* Bi3ScMo2O12 (C2/c): r2SCAN Bader volume averaged over Bi sites 17.7 Å³, Bader volume averaged over Sc sites 8.9 Å³, Bader volume averaged over Mo sites 10.1 Å³, Bader volume averaged over O sites 14.3 Å³
* N8Sc5Zr3 (R-3m): r2SCAN reflectance at a wavelength of 450 nm 17 %, reflectance at a wavelength of 550 nm 1 %, reflectance at a wavelength of 633 nm 67 %, reflectance at a wavelength of 650 nm 74 %
* Sr4Ce3NpN8 (R-3m): r2SCAN computed band gap Eg 0.47 eV
* SrP15 (P-1): r2SCAN+rVV10 stiffness coefficient c45 -1.4 GPa, stiffness coefficient c46 -4.4 GPa, stiffness coefficient c56 -8.3 GPa